{"compound": "LaNiGa", "space_group": "P21/c", "method": "r2SCAN", "bulk elastic modulus [GPa]": 65}
{"compound": "HfPt5Si", "space_group": "P4/mmm", "system": "(113) surface", "method": "r2SCAN", "WF [eV]": 5.11}
{"compound": "CaRh2ZnP", "space_group": "P4/nmm", "system": "(101) surface", "method": "r2SCAN", "surface energy γ [J/m²]": 1.25}
{"compound": "Y2Sc2SnSiO", "space_group": "P4/nmm", "system": "(001) surface", "method": "r2SCAN", "remark": "on (001), next to Sn and Y", "kinetic barrier to dissociation of surface-bound N2 with the r2SCAN meta-GGA [eV]": 2.25, "r2SCAN activation energy for N2 dissociation from the gas phase [eV]": 1.90, "adsorption energy ΔE_ads of N2 dissociated into neighboring fragments, calculated with r2SCAN [eV]": 0.80, "r²SCAN transition state energy for dissociative chemisorption of N2 [eV]": 1.900}